{"compound": "Ga2ZnO4 spinel", "method": "HSE06+BSE", "RI at 589 nm (incl. excitons)": 1.996, "measured": "refractive index = 1.948 (spinel, single crystal, at 600 nm, ellipsometry)"}
{"compound": "trigonal Ga3Mn2", "space_group": "P-3m1, no. 164", "system": "ε_biax = -1.2% in the (0001) plane", "method": "PBEsol+DMFT", "largest paramagnetic-state d-shell local moment at long times [μ_B]": 1.750, "instantaneous d-shell moment (maximum over sites) [μ_B]": 2.530}
{"compound": "D019 Co3Mo", "system": "-1% [1-100] uniaxial strain", "method": "HISS", "calculated Eg [eV]": 0.0}
{"compound": "tetragonal Al2MnV", "space_group": "P4/mmm, no. 123", "method": "PBEsol", "remark": "doubtful", "Fermi velocity averaged over the Fermi surface [10⁵ m/s]": 2.850}
{"compound": "monoclinic K3SiTe3", "space_group": "C2/m, no. 12", "method": "PBEsol", "modulus of rigidity (Hill average) [GPa]": 9.11, "VRH-averaged elastic modulus E [GPa]": 22.85, "isotropic Poisson ratio (VRH)": 0.255, "longitudinal sound velocity vl (polycrystalline) [km s⁻¹]": 2.836, "polycrystalline shear wave velocity [km s⁻¹]": 1.627}
{"compound": "Sc2Ti6N", "space_group": "Fm-3m", "method": "CHGNet 0.3.0 (machine-learned potential)", "atomic volume [A^3/atom]": 17}
{"compound": "Ti2CoPd2Si4", "space_group": "P-3m1", "method": "MACE-MPA-0 (machine-learned potential)", "atomic volume [A^3/atom]": 16}
{"compound": "monoclinic KRbS5", "space_group": "Cm, no. 8", "system": "lattice fixed to that of RbKSe5", "method": "LDA", "calculated Eg [eV]": 1.1}